Calculated properties

- freestanding (101)-oriented tetragonal HfO2 (P42/nmc) thin film with a thickness of 6 cation layers, hkl for a 3.6 × 3.6 × 5.2 Å cell, adsorbate-free, 2 Hf → Al substitution + 1 O vacancy per 45 Å² cell, Al in cation layer 2 (surface = 1): r2SCAN+rVV10 (remark: not checked against measurements; the doped film is only metastable) mean bond-vector displacement upon doping in cation plane 1 from the face nearest the dopants 0.60 angstrom, mean bond-vector displacement upon doping in cation plane 2 from the face nearest the dopants 0.61 angstrom, mean bond-vector displacement upon doping in cation plane 3 from the face nearest the dopants 0.16 angstrom, mean bond-vector displacement upon doping in cation plane 4 from the face nearest the dopants 0.04 angstrom, mean bond-vector displacement upon doping in cation plane 5 from the face nearest the dopants 0.01 angstrom, mean bond-vector displacement upon doping in cation plane 6 from the face nearest the dopants 0.01 angstrom
- amorphous Ga-Zn oxide (Ga:Zn = 5:1), Ga atom (with a share of the trapped electrons; neighbours O at 1.90, 1.91 and 1.91 Å; nearest metal Ga at 2.47 Å; 1.51 Å from the defect) at an O vacancy with one H 2.8 Å away (charge -1; as H on metal; the missing O was bonded to 3 Ga; the metals nearest to the vacant site are Ga at 1.5 Å, Ga at 1.6 Å, Ga at 2.3 Å, Ga at 2.9 Å and Ga at 3.1 Å): DFT-r2SCAN (remark: such values missed their lab check; a learned potential made the glass; metals trap two of the electrons) ⁷¹Ga QCC (C_Q) -17.9 MHz, asymmetry parameter η of the electric field gradient tensor 0.27
- interstitial H in amorphous InGaZnO4 of low density (5.24 g/cm³), 168-atom sample no. 5: HISS + transition-state theory with r2SCAN prefactors (remark: a learned potential made the glass; the activation energy is too high, to judge by measurements) log10 of the effective defect diffusivity in cm²/s at 100 °C, Fermi level at the conduction band minimum, including trapping at charge -1 -17.3, log10 of the effective defect diffusivity in cm²/s at 200 °C, Fermi level at the conduction band minimum, including trapping at charge -1 -13.9, log10 of the effective defect diffusivity in cm²/s at 300 °C, Fermi level at the conduction band minimum, including trapping at charge -1 -11.7, log10 of the effective defect diffusivity in cm²/s at 400 °C, Fermi level at the conduction band minimum, including trapping at charge -1 -10.1
- antipolar orthorhombic (Pbca) Hf0.5Zr0.5O2 doped with 12.5 cat.% Tb, charge-compensated by oxygen vacancies on 3.12% of the O sites, stress-free, Hf14Zr14Tb4O62 SQS supercell, one configuration: r2SCAN+rVV10 (remark: not checked against measurements) pseudocubic lattice parameter, shortest axis 5.067 angstrom, second-longest pseudocubic lattice parameter 5.131 angstrom, longest edge of the pseudocubic cell 5.264 angstrom
- alpha-quartz silica [P3221], Cu in an interstitial position adjacent to C incorporated on the O sublattice, charge +2, spin 1/2, about C1 symmetry, nucleus: O with 2 Si at 1.68 to 1.69 Å and 1 Cu at 1.86 Å, 2.54 Å from the atom with the most spin: DD-PBE0 on HSE06 geometries (remark: may be spin-contaminated) ¹⁷O isotropic hyperfine coupling constant 24.7 MHz, ¹⁷O dipolar hyperfine coupling T (A∥ = a_iso + 2T) 5.59 MHz, ¹⁷O nuclear quadrupole coupling e²Qq/h 5.40 MHz, Voronoi atomic spin population ρ -0.015 electrons
- AlH(CH3) adsorbed on the Al/Ni-terminated (110) surface of NiAl precovered with 1.2 iPr-amd per nm², 1.64 nm² cell, iPr-amd: N,N'-diisopropylacetamidinate: rev-vdW-DF2 q_Bader(ads) 0.52 e, Δφ on adsorption 0.00 eV, highest unscaled harmonic adsorbate frequency ω_max 3011 cm⁻¹
- pristine (001) facet of anatase TiO2, etch step CH3Cl(g) → CH3 (on 1 O) + Cl (on 1 Ti), with the surface's Ti-O parted (CH3Cl breaking its C-Cl bond), cell area 1.28 nm²: transition-state theory on HSE06-D3(BJ)//r2SCAN+rVV10 (remark: not checked against measurements; the surface is metastable, as it has a lower form) log10 of the reaction rate per free site (s⁻¹) from the gas at 1 Torr and 25 °C -3.4, log10 of the reaction rate per free site (s⁻¹) from the gas at 1 Torr and 250 °C -1.2, log10 of the reaction rate per free site (s⁻¹) from the gas at 1 Torr and 600 °C 0.1, common logarithm of the elementary-step rate constant in s⁻¹ at 25 °C, referenced to the adsorbed state -2.4, common logarithm of the elementary-step rate constant in s⁻¹ at 250 °C, referenced to the adsorbed state 3.8, common logarithm of the elementary-step rate constant in s⁻¹ at 600 °C, referenced to the adsorbed state 7.1
- adsorbed COOH on Me-amd-precovered (2.5 nm⁻²) Ir(111), 1.61 nm² cell, Me-amd: N,N'-dimethylacetamidinate: rev-vdW-DF2 q_Bader(ads) -0.37 e, Δφ on adsorption 0.35 eV, highest unscaled harmonic adsorbate frequency ω_max 3254 cm⁻¹
- gas-phase protolysis Pt(CH3O)(CH3)(cod) + CH3OH → Pt(CH3O)2(cod) + CH4, cod: 1,5-cyclooctadiene: PW6B95-D3(BJ)//ωB97X-D3(BJ) (remark: the same calculation in ωB97M-V missed its lab check on activation energies) enthalpy of activation at 298 K (singlet pathway, from separated reactants) 159.1 kJ mol⁻¹
- amorphous GaZnO_x (Ga/Zn = 1/1), Zn atom (bonded to 5 O; 3.00 Å from the defect) at interstitial H (charge -1; as H on metal; nearest metals Ga at 1.6 Å, Ga at 2.5 Å, Zn at 2.7 Å, Ga at 2.8 Å and Zn at 3.0 Å): HSE06 on r2SCAN geometries (remark: such values missed their lab check; a learned potential made the glass; usually not the lowest form at this charge; includes a lasting rearrangement of the glass) C_Q (e²qQ/h) of ⁶⁷Zn -19.4 MHz
- gaseous V(OH)(OEt)3⁺, singlet, cation of: triethoxo(hydroxo)vanadium: ωB97X-D3(BJ) shortest central atom–ligand distance d(V–O) 1.684 angstrom, max. central atom-ligand distance d(V-O) 1.728 angstrom, minimum O-V-O angle 107 °, ∠(O–V–O)_max 112 °
- amorphous InGaO_x (In/Ga = 1/1), O atom (bonded to 2 In and 1 Ga; to 2 In and 2 Ga without the defect; 2.78 Å from the defect) at an O vacancy holding two H (charge 0; as two H on metals; the missing O was bonded to 3 In and 1 Ga; nearest metals In at 1.9 Å, In at 2.1 Å, Ga at 2.4 Å, In at 2.5 Å and In at 3.9 Å): DFT-r2SCAN (remark: such values missed their lab check; a learned potential made the glass) ¹⁷O quadrupolar coupling constant C_Q 4.40 MHz, asymmetry parameter η of the electric field gradient tensor 0.62
- diamond-cubic germanium, Ta on a lattice site, at the measured lattice, charge -1, spin 1, about Td symmetry, nucleus: Ge with 4 Ge at 2.44 to 2.45 Å, 4.03 Å from the atom with the most spin, mean of 12 alike: DD-PBE0 on HSE06 geometries (remark: the isotropic part lacks core polarization) isotropic hyperfine coupling A_iso of the ⁷³Ge nucleus -12.1 MHz, uniaxial part (A∥ − A_iso)/2 of the Ge-73 hyperfine tensor -0.29 MHz
- RuH2(PF3) on the Al/Ru-terminated (110) surface of RuAl: RPBE//rev-vdW-DF2 (remark: the same calculation in rev-vdW-DF2 missed its lab check; a ligand is bound by another atom than usual; some starts fell apart, so it may be short-lived) E_f (vs. Ru(s), HF(g), PH3(g), H2(g)) -1.50 eV
- Si(110):H with one H per top Si, etch step (*Si)(*SiH)SiCl2 + Cl(g) → (*SiH)SiCl3 + *Si• (Cl• breaking the Si-Si back bond; once the site has reacted with 1 HCl), cell area 1.25 nm²: rev-vdW-DF2//r2SCAN+rVV10 (remark: not checked against measurements; other bonds change too; without the halogen atom's spin-orbit coupling) product energy with respect to the separated reactants -3.08 eV
- gaseous TiCl2I, name: dichloroiodotitanium: binary-encounter-Bethe (BEB) theory on Hartree-Fock orbitals with an ωB97M-V threshold (remark: not checked against measurements; its ionization threshold is unsure) electron-impact TICS at 10 eV 0.0377 Å², electron-impact TICS at 12 eV 0.553 Å², electron-impact TICS at 15 eV 2.57 Å²
- reaction SiH2Cl2* → SiH2Cl* + Cl* on Si-terminated IrSi(011) (axes b < a < c) precovered with 8.9 Cl per nm², A = 1.57 nm²: r2SCAN+rVV10//rev-vdW-DF2 (remark: the same calculation in rev-vdW-DF2 missed its lab check on clean surfaces' barriers; the layer rearranges into a higher form than its reference, and a lower one may exist; the clean surface's value is doubtful) E_TS(covered) − E_TS(clean), both relative to the gas phase 0.86 eV
- clean monoclinic ZrO2(-111) slab, O atom (bonded to N, and to Zr of the surface) of intact adsorbed N2O, at a coverage of 0.75/nm²: PBEsol ΔSCF on r2SCAN+rVV10 geometries (remark: not checked against measurements; less sure, as electrons probably drifted into a level that the hole pulls down) O 1s BE shift (reference: O attached to N in N2O vapor) -0.93 eV
- theta-Al2O3 [C2/m], vacancy of O, on the O site with 3 Al neighbours at a mean 1.79 Å, net spin 1 μB at charge +1 and 0 μB at charge 0, in a metastable form at charge +1: HISS + one-dimensional multiphonon theory with HSE06 coupling (remark: one charge is never the lowest (negative U); other routes probably dominate; such values missed their lab check badly, and real capture can be far faster) σ_n(T = 300 K) for direct multiphonon capture of an electron at a defect of charge +1 5.8e-22 cm²
- gas-phase reaction of Hf(N(CH3)2)4 with SiH2Cl2 to form Hf(N(CH3)2)3(SiHCl2) and HN(CH3)2: ωB97M-V//ωB97X-D3(BJ) (remark: not checked against measurements) Δ_rH(298 K) 63.3 kJ mol⁻¹, ΔG of reaction at 100 °C and 1 bar 63.8 kJ mol⁻¹, ΔG of reaction at 200 °C and 1 bar 63.8 kJ mol⁻¹, ΔG of reaction at 300 °C and 1 bar 63.8 kJ mol⁻¹, ΔG of reaction at 400 °C and 1 bar 63.8 kJ mol⁻¹
- bare Au(111), ordered monolayer of the carboxylic acid C7HF5O2 (R-COOH → RCOO* + ½ H2, R = pentafluorophenyl), 2.75 molecules per nm², 1 per cell: r2SCAN+rVV10 on rev-vdW-DF2 geometries (remark: not checked against measurements; without the herringbone reconstruction) per-molecule reaction energy ΔE_r (from the uncoated surface and gaseous reactant, ΔE_r < 0 favorable) -0.16 eV, substrate workfunction (WF) before SAM deposition 5.28 eV
- hafnon (hafnium silicate), La incorporated on the Hf sublattice adjacent to F incorporated on the O sublattice, charge -1, spin 1/2, about Cs symmetry, nucleus: O with 1 Si at 1.64 Å and 2 Hf at 2.12 to 2.17 Å, 2.88 Å from the atom with the most spin: DFT-HSE06 (remark: this charge is never the stable one) ¹⁷O principal hyperfine coupling constant (smallest in magnitude) -58.0 MHz, ¹⁷O HFC principal value A_ii (second largest in magnitude) -58.1 MHz, oxygen-17 hyperfine interaction tensor eigenvalue farthest from zero -80.9 MHz, core-polarisation term of the isotropic ¹⁷O HFCC 4.91 MHz
- two GaSe-type AlTe layers stacked antiparallel in the AbbA BaaB sequence, atomic planes listed from the bottom, A/B/C for anions and a/b/c for cations: optB86b-vdW (remark: not checked against measurements) interlayer shear mode of rigid layers 13.0 cm⁻¹, out-of-plane rigid-layer mode frequency 25.0 cm⁻¹
- amorphous In-Zn oxide (In:Zn = 1:2), O atom (bonded to 2 In and 2 Zn; 3.42 Å from the defect) at an O vacancy holding one H (charge -1; as H on metal; the missing O was bonded to 2 In and 2 Zn; nearest metals Zn at 1.9 Å, In at 2.1 Å, In at 2.3 Å, Zn at 2.7 Å and Zn at 3.2 Å): HSE06 on r2SCAN geometries (remark: such values missed their lab check; a learned potential made the glass; it may ionize in a larger cell; metals trap two of the electrons, and in HSE06 such forms are almost never as stable as charge +1) ¹⁷O quadrupolar coupling constant C_Q 2.56 MHz
- monoclinic hafnium oxide, Ti incorporated on the Hf sublattice adjacent to Al incorporated on the Hf sublattice, charge 0, spin 1/2, about C1 symmetry, nucleus: Hf with 7 O at 2.04 to 2.26 Å, 3.65 Å from the atom with the most spin: r2SCAN on HSE06 geometries (remark: a lower, rearranged state exists) Voronoi atomic spin population ρ -0.001 electrons
- nitrided SiO2 on Si0.75Ge0.25(110) strained in-plane to match Si, N atom (bonded to 3 Si at 1.72 to 1.75 Å; 0.0 Å from the defect's centre; 0.2 Å into the Si0.75Ge0.25 from the interface) at an N dangling bond (backed by two Si) (charge 0; spin moment 1 μB; 0.2 Å into the Si0.75Ge0.25 from the interface) in a stack: PBEsol ΔSCF on HSE06 geometries (remark: atoms' shifts narrowly missed their lab check; one small model of the interface; the defect has rebonded away from its first site) initial-state contribution to the N 1s core-level shift relative to the same atom without the defect 0.62 eV, final-state (screening) contribution to the N 1s binding energy shift relative to the same atom in the defect-free structure -0.54 eV
- gaseous SiF(OSiH3), name: fluoro(siloxo)silicon: G0W0@ωB97X-D3(BJ)//ωB97X-D3(BJ) IE of occupied level 7, numbered from the top with degenerate levels merged 16.4 eV, IE of occupied level 8, numbered from the top with degenerate levels merged 18.1 eV, IE of occupied level 9, numbered from the top with degenerate levels merged 19.8 eV
- a single Na adatom on Hf(0001): DFT-PBEsol (remark: the same calculation in r2SCAN+rVV10 missed its lab check on barriers) lowest hopping diffusion barrier 0.012 eV
- gas-phase formation of HfH3F and HF from HfH2F2 and H2 by protonolysis: ωB97X-D3(BJ) Hf–F bond distance (reacting bond, first reactant) 1.89 angstrom, Hf–F Mayer bond order in the first reactant (reacting bond) 1.01, first reactant's Hirshfeld charge on hafnium 0.87 e, interatomic distance of the second reactant's H–H bond involved in the reaction 0.76 angstrom, H-H Mayer bond order (reacting bond, second reactant) 1.00
- adsorbate-free Ag(111) surface, ordered monolayer of the phosphonic acid C11H25O4P (R-PO(OH)2 → RPO3H* + ½ H2, R = 11-hydroxyundecyl), grafting density 4.63 molecules/nm², 1 per simulation cell: rev-vdW-DF2 (remark: not checked against measurements) per-molecule reaction energy ΔE_r (from the uncoated surface and gaseous reactant, ΔE_r < 0 favorable) -1.98 eV, SAM formation energy per area vs the unfunctionalized surface and gas-phase precursor (favorable when negative) -9.2 eV/nm², substrate workfunction (WF) before SAM deposition 4.77 eV
- amorphous GaZnO_x (Ga/Zn = 2/1), Ga atom (bonded to 4 O; 3.35 Å from the defect) at interstitial H (charge -1; as a hydroxyl; nearest metals Zn at 2.3 Å, Ga at 2.4 Å, Ga at 2.5 Å, Zn at 2.6 Å and Ga at 3.3 Å): LAK on r2SCAN geometries (remark: such values missed their lab check; a learned potential made the glass; it may ionize in a larger cell; metals trap two of the electrons) ⁷¹Ga QCC (C_Q) -14.3 MHz
- amorphous 1:3:2 indium-gallium-zinc oxide, Ga atom (bonded to 5 O; to 4 O without the defect; 2.92 Å from the defect) at an O vacancy (charge +2; the missing O was bonded to 2 Ga and 1 Zn; nearest metals Ga at 2.0 Å, Zn at 2.2 Å, Ga at 2.2 Å, Ga at 2.9 Å and Ga at 2.9 Å): DFT-r2SCAN (remark: such values missed their lab check; a learned potential made the glass) ⁷¹Ga QCC (C_Q) -21.0 MHz, asymmetry parameter η of the electric field gradient tensor 0.73